According to PET-OMat-S+D3(BJ) (machine-learned potential), the (11-20) surface of MgCdSe2 [P3m1] (4.3 Å film) has a surface energy of 0.46 J/m2.
According to SevenNet-0 (machine-learned potential), the (110) surface plane of beryllium zinc oxide (BeZnO2) [I-42d, no. 122] (4.6 Å film) has a surface energy of 1.04 J/m2.
In the lab, Fe (δ, Im-3m) shows a mean surface energy of 1.91 J/m² (at melting point, in argon, zero creep). At the EAM (force field) level, the (111) surface plane of ferrite (iron) (5.7 Å film) shows a surface energy of 2.00 J/m2.
According to DFT-PBE, the Ga2CO(11-20) surface [P3m1, no. 156] (6.7 Å film) has a surface energy of 1.03 J/m2.